Calculated properties

Q: What does r2SCAN meta-GGA give for a Pd dopant on an Al site (Pd_Al) in zinc-blende aluminum phosphide (space group F-43m, #216) (remark: the spin is unsure)?
A: The unpaired electrons (charge -1) is 2, the unpaired electrons (charge -2) is 1, the local moment on the Pd atom (charge -1, in its PAW sphere) is 0.65 μB and the local moment on the Pd atom (charge -2, in its PAW sphere) is 0.36 μB.

Q: What does r²SCAN+rVV10 give for a free-standing (110) film of 6 cation layers cut from rutile (P42/mnm) TiO2 (2×1 cell, bare, doped with 1 Ge for Ti per 38 Å² cell, dopants in the middle layers) (remark: not checked against measurements)?
A: The mean effective coordination number of Ge is 5.9, the mean bond length of Ge is 1.908 Å, the mean Bader charge of Ge is 2.55 e and the mean change in the bond vectors far from the dopants is 0.00 Å.

Task: estimate the HSE06 hybrid DFT result for the Si-Nb pair (Si_Hf–Nb_Hf) in monoclinic hafnium oxide (net spin 1 μB at charge -2 and 2 μB at charge -3) (remark: may be a broken-symmetry spin state; the pair isn't bound at some charges; such values missed their lab check).
Answer: relaxation energy (charge -2, from the geometry of charge -3) 1.08 eV, Huang Rhys factor (charge -2, from the geometry of charge -3) 20, effective phonon energy (charge -2, along the -2/-3 configuration coordinate) 49 meV, relaxation energy (charge -3, from the geometry of charge -2) 0.99 eV, Huang Rhys factor (charge -3, from the geometry of charge -2) 19 and effective phonon energy (charge -3, along the -2/-3 configuration coordinate) 45 meV

Task: estimate the binary-encounter-Bethe (BEB) theory on G0W0 levels//ωB97X-D3(BJ) result for gaseous TaOF2 (name: difluorooxotantalum) (remark: not checked against measurements).
Answer: peak total electron-impact ionization cross section 8.18 Å² and electron energy at the peak of the ionization cross section 98 eV

Task: estimate the rev-vdW-DF2//r²SCAN+rVV10 result for the etch step *RuO3 + *F → RuO3F(g) (the Ru is an adatom, and takes F from the terrace) on Ru(10-10) with 1.1 F/nm² on the terrace (0.92 nm² cell) (remark: not checked against measurements; its electronic state is in doubt; r2SCAN+rVV10's magnetism here may be an artefact).
Answer: activation barrier (from the start of the path) 0.29 eV and reverse barrier (from the adsorbed products) 0.18 eV

Task: estimate the rev-vdW-DF2 result for Ni(CH3CH(CH2)NC(CH3)NCH(CH3)CH3) adsorbed on Ni/Si-terminated NiSi(010) (axes b < a < c).
Answer: longest C-N bond length within the adsorbate 1.51 Å and Ni-N bond length within the adsorbate 2.09 Å

Task: estimate the RPBE//r²SCAN+rVV10 result for the reaction Al(NH2)* + F* + NH3(g) → Al(NH2)2* + HF(g) at a top Al atom (originally bonded to 3 O and 3 F) on fluorinated α-Al2O3(0001) with 15.3 F/nm² (1.37 nm² cell) (remark: not checked against measurements; a state may be metastable).
Answer: reaction energy of the ligand's uptake 1.09 eV

Q: What does rev-vdW-DF2//r²SCAN+rVV10 give for the reaction 1/2 I2(g) → I(surface) on C54-TiSi2(001), restructured from the clean surface, after adsorbing 5.1 I per nm² (1.57 nm² cell) (remark: not checked against measurements; a rebuilt layer, which a real surface needn't reach)?
A: The mean reaction energy (from zero up to this coverage) is -2.03 eV and the mean reaction energy (from 3.8 per nm² up to this coverage) is -2.18 eV.

Q: What does rev-vdW-DF2//r²SCAN+rVV10 give for AsH3 adsorbed on bare AlN(10-10) (coverage 1.08 per nm², reacted: split into AsH2 (on Al) and H (on N), 1 As-H bond opened) (remark: not checked against measurements; other products may be lower)?
A: The reactive adsorption energy from the gas (negative if exothermic) is -1.92 eV.

Q: What does r2SCAN meta-GGA give for an In atom (bonded to 6 O; 3.82 Å from the defect) at interstitial H (charge +1; as a hydroxyl; nearest metals In at 2.7 Å, In at 2.7 Å, In at 2.7 Å, In at 3.2 Å and In at 3.8 Å) in In2O3 in the amorphous state (remark: such values missed their lab check, which had only other elements; a learned potential made the glass; the structure isn't a minimum in HSE06)?
A: The quadrupole coupling C_Q of ¹¹⁵In is -153 MHz and the field-gradient asymmetry η is 0.62.

Q: What does r²SCAN on HSE06 geometries give for La on Zr's site next to N on O's site in monoclinic ZrO2 (space group P21/c) (charge -1, spin 1/2, on the O site with 4 Zr at a mean 2.21 Å, about C1 symmetry, nucleus: O with 3 Zr at 2.05 to 2.17 Å, 2.85 Å from the atom with the most spin) (remark: this charge is never the stable one)?
A: The quadrupole coupling eQVzz/h of ¹⁷O is -0.50 MHz and the net spin on the atom (in its Voronoi cell) is 0.031 electrons.

Task: estimate the optB88-vdW//rev-vdW-DF2 result for O* + HCl* → OH* + Cl* on PtSi(011) (Si termination, cell axes b < a < c) (remark: the same calculation in rev-vdW-DF2 missed its lab check; the surface itself rearranges).
Answer: activation barrier from the separately adsorbed reactants 0.37 eV

Q: What does PBEsol on r²SCAN geometries give for Pd migration by the vacancy mechanism in TiC (space group Fm-3m) (on C's site, paired with a vacancy of C, rich limits set by the pure elements or spontaneous vacancies, ignoring other compounds) (remark: the same calculation in r2SCAN missed its lab check; diffusion in real samples may be far faster)?
A: The activation energy of diffusion with equilibrium vacancies (Ti-rich) is 2.49 eV and the activation energy of diffusion with equilibrium vacancies (C-rich) is 3.16 eV.

Q: What does r2SCAN meta-GGA give for AlP (F-43m) at a substitutional Si doping level of 3.8×10²⁰ cm⁻³ (Al-site dopant fraction x = 1.56%) (periodic array of neutral dopants, at the undoped r2SCAN lattice, site symmetry -43m) (remark: not checked against measurements)?
A: The mean nearest-neighbor distance of Si is 2.293 Å, the displacement of Si from the lattice site is 0.00 Å and the mean nearest-neighbor distance of the replaced atom in the undoped host is 2.372 Å.

Task: estimate the PBEsol on HSE06 geometries result for the C-Ge pair (C_i–Ge_C) in cubic diamond (carbon) (charge -1, spin 1/2, about Cs symmetry, nucleus: C with 4 C at 1.38 to 1.55 Å, 1.38 Å from the atom with the most spin).
Answer: isotropic ¹³C hyperfine coupling a -17.3 MHz, axial ¹³C hyperfine coupling b (A∥ = a + 2b) -1.84 MHz and net spin on the atom (in its Voronoi cell) 0.011 electrons

Q: What does LAK ΔSCF on r²SCAN geometries give for an O atom (of a hydroxyl; neighbours Ga at 1.85 Å (which has 4 O), Ga at 1.90 Å (4 O); H at 0.996 Å; 1.0 Å from the defect) at interstitial H (charge -1; as a hydroxyl; nearest metals Ga at 2.4 Å, Ga at 2.4 Å, Ga at 2.6 Å, Ga at 2.9 Å and Ga at 3.0 Å) in amorphous gallium-zinc oxide (2:1 Ga:Zn) (remark: a learned potential made the glass; metals trap two of the electrons; includes a lasting rearrangement of the glass; without the cell's charged background, about 0.2 eV higher per unit of positive charge)?
A: The core-level O 1s binding-energy shift (relative to its element's mean in the defect-free film) is 1.72 eV.

Task: estimate the r2SCAN meta-GGA result for an extra Re atom in amorphous Cu50Zr50 (relaxed from the largest voids, mean over sites) (remark: not checked against measurements; a learned potential made the glass).
Answer: solution energy (against bulk Re) 0.22 eV and solution energy at the easiest hop's saddle (against bulk Re) 1.04 eV

Q: What does r²SCAN with a full core hole give for an O atom (neighbours Ga at 1.96 Å (which has 4 O), Zn at 1.97 Å (4 O), Zn at 2.14 Å (4 O), Zn at 2.14 Å (4 O); 1.78 Å from the defect) at an O vacancy (charge +2; the missing O was bonded to 1 Ga and 3 Zn; nearest metals Ga at 1.8 Å, Zn at 2.0 Å, Zn at 2.3 Å, Zn at 2.5 Å and Ga at 2.9 Å) in In-Ga-Zn oxide (amorphous, 1:1:4 metal atomic ratio) (remark: such values missed their lab check; a learned potential made the glass)?
A: The shift of the onset of the O K-edge absorption (relative to the same atom without the defect) is 0.19 eV and the shift of the centroid of the O K-edge absorption (relative to the same atom without the defect) is -0.38 eV.

Task: estimate the r²SCAN+rVV10 result for a substrate-free brookite-type TiO2 film ((111) orientation, 4 cation layers) (indexed on a 9.2 × 5.4 × 5.1 Å cell, with 7 H2O taken up on each face per 74 Å² cell) (remark: not checked against measurements; some molecules are loosely bound and turn easily; sensitive to the arrangement of H; the k-mesh can miss a band edge).
Answer: ionisation energy (mean of both faces) 7.01 eV, electron affinity (mean of both faces) 4.14 eV and calculated band gap (counting any surface states) 2.87 eV

Task: estimate the GGA-PBEsol result for a 5-atom tin nucleus on the clean GaAs(110) surface (unreacted with the surface) (remark: the same calculation in r2SCAN+rVV10 missed its lab check; the flat form isn't level).
Answer: energy of the heaped or upright form less the flat-lying form 0.18 eV

Task: estimate the r²SCAN+rVV10 result for monolayer GaSe-type AlSe on a polar monolayer of CuInP2Se6 (√3×√3 on 1×1 cells, rotated by 30°, the polar layer strained to fit, the polar layer's dipole away from GaSe-type AlSe, which lies on its side without the Cu) (remark: not checked against measurements).
Answer: valence band maximum relative to the vacuum above (at 0.57 of the way from Γ to M in the supercell's folded zone) -5.982 eV, share of the valence band maximum on layer 1 from the bottom 14 %, share of the valence band maximum on layer 2 from the bottom 86 %, conduction band minimum relative to the vacuum above (at Γ in the supercell's folded zone) -4.683 eV, share of the conduction band minimum on layer 1 from the bottom 98 % and share of the conduction band minimum on layer 2 from the bottom 2 %

Task: estimate the result of a mean-field microkinetic model on r²SCAN+rVV10//rev-vdW-DF2 (worse than guessing on published processes) for thermal ALD of Mo on Mo(111) using MoOCl4 and SiH4 (doses: 10 Pa for 2 s then 100 Pa for 10 s, with 5 s purges) (remark: this model missed its lab check; some by-products' volatility is assumed; no growth of Mo, with solid SiO2 favoured; that may be false, as this functional puts deposition too far uphill).
Answer: net Mo growth per cycle (100 °C) 0.00 atoms/nm² and net Mo growth per cycle (200 °C) 0.00 atoms/nm²

Task: estimate the G0W0@ωB97X-D3(BJ)//ωB97X-D3(BJ) result for gaseous FeI2(CO)2 (name: dicarbonyldiiodoiron) (remark: not checked against measurements; a ground state's spin is unsure).
Answer: binding energy of occupied level 13 (counted from the highest, with levels of like energy grouped) 13.4 eV, binding energy of occupied level 14 (counted from the highest, with levels of like energy grouped) 13.6 eV, binding energy of occupied level 15 (counted from the highest, with levels of like energy grouped) 16.0 eV, binding energy of occupied level 16 (counted from the highest, with levels of like energy grouped) 16.5 eV, binding energy of occupied level 17 (counted from the highest, with levels of like energy grouped) 16.9 eV and binding energy of occupied level 18 (counted from the highest, with levels of like energy grouped) 17.2 eV

Task: estimate the transition-state theory with Eckart tunneling on PW6B95-D3(BJ)//ωB97X-D3(BJ) result for the gas-phase ligand exchange Ti(N(CH3)2)3Cp + AlH3 → TiH(N(CH3)2)3 + AlH2Cp (remark: not checked against measurements).
Answer: log10 of the rate constant in cm³ molecule⁻¹ s⁻¹ (100 °C, high-pressure limit) -15.7, log10 of the rate constant in cm³ molecule⁻¹ s⁻¹ (200 °C, high-pressure limit) -14.8, log10 of the rate constant in cm³ molecule⁻¹ s⁻¹ (300 °C, high-pressure limit) -14.6 and log10 of the rate constant in cm³ molecule⁻¹ s⁻¹ (400 °C, high-pressure limit) -14.5